Simulation summary

ScZr2C2N (space group P-3m1), nonmagnetic calculation | r²SCAN | ΔHf -1.25 eV per atom
Cs2LiVO4 (space group Cmc2_1) | r2SCAN+rVV10 | crystal density 4.36 g/cm3 | energy relative to competing phases -27 meV/atom | cohesion energy 4.92 eV per atom
Ba3Ni2O6 (space group I4/mmm) | r²SCAN | crystal density 6.32 g/cm3 | energy relative to competing phases 94 meV/atom | cohesion energy 5.00 eV per atom | electronic DOS g(EF) 0.35 per eV per atom
Ti8N5 (space group R-3m) | r²SCAN | Wulff-shape surface energy Σγ_hkl A_hkl/ΣA_hkl 1.859 J m⁻² | fraction of the Wulff shape covered by the predominant {hkl} family 96 % | flatness of the minimum-surface-energy crystal shape 1.03 | elongation of the equilibrium crystal shape 1 | equilibrium morphology sphericity 0.82 | 5 nm particle formation energy -1.406 eV per atom
Tm4Ir7Ge6 (space group Im-3m) | r²SCAN | rms Fermi velocity 3.86 10⁵ m/s | a-axis plasma frequency 2.63 eV | plasma frequency along the b axis 2.63 eV | plasma frequency for light polarized along c 2.63 eV
CaCuO2 (space group P4/mmm), temperature: 300 | Boltzmann equation in PET-OMat, on a structure that the potential relaxed and DFT didn't | mean relative phonon linewidth at room temperature (BTE, machine-learning potential) 4.72 % | wave-like tunneling fraction of κL at room temperature from the Boltzmann transport equation with a machine learning potential 5.15 % | 4-phonon scattering normalised by total scattering for heat-transporting modes at room temperature (phonon Boltzmann equation, MLFF) 17.7 % | phonon mean-free-path at a normalised accumulated thermal conductivity of 0.5 at room temperature (Peierls–Boltzmann equation, ML interatomic potential) 8.2 nm
(N3S4)(NO3) (space group P2_1/c), (10-1) surface | r2SCAN+rVV10 | E_surf 0.19 J m⁻²
UCl4F (space group I4/m), (110) surface | r2SCAN+rVV10 | E_surf 0.10 J m⁻²
LaZrTa3O11 (space group C2) | G0W0 with spin-orbit coupling | calculated bandgap 5.28 eV
As16S17 (space group P1), vanadium substituting for arsenic | r2SCAN+rVV10, against HSE06's band edges | EC − ED 1.89 eV | acceptor transition level relative to the valence band maximum 1.56 eV | deepest defect level measured from the nearest band edge 0.97 eV | defect emission peak energy 1.05 eV | defect capture barrier Eb (classical) 0.55 eV
LiRuIn2 (space group Fm-3m) | r²SCAN | ΔHf -0.21 eV per atom
SmTiO3 (space group Pnma) | r2SCAN+U (remark: 4f moments left out) | total magnetic moment per atom 0.20 μB per atom